First-principles data

DFT-r2SCAN gives titanium (space group P63/mmc) (under [0001] uniaxial tensile stress) (remark: in r2SCAN the structure is unstable, or nearly so, even before it's strained) a tensile modulus at low strain of 157 GPa.
DFT-r2SCAN predicts that SiC (space group P63mc) (4H polytype, in tension along [10-11], other stresses relaxed) has a tensile modulus at low strain of 475 GPa.
DFT-r2SCAN gives Pd2Al3 (space group P-3m1) (D513 structure, in tension along [0001], other stresses relaxed) a tensile modulus at low strain of 244 GPa.
DFT-r2SCAN predicts that silicon dioxide (space group P3121) (low-quartz structure, tension ∥ [2-1-13], all other σij = 0) (remark: the indices depend on the axes' setting, which may be turned 180° about c from the usual one) has a tensile modulus at low strain of 101 GPa.
DFT-r2SCAN predicts that iridium (space group Fm-3m) (under uniaxial compression along [111], all other stress components relaxed) has a tensile modulus at low strain of 670 GPa.
DFT-r2SCAN gives ruthenium monoaluminide (space group Pm-3m) (under [100] uniaxial tensile stress) a tensile modulus at low strain of 243 GPa.
DFT-r2SCAN gives ruthenium metal (space group P63/mmc) (under uniaxial compression along [0001], all other stress components relaxed) a tensile modulus at low strain of 592 GPa.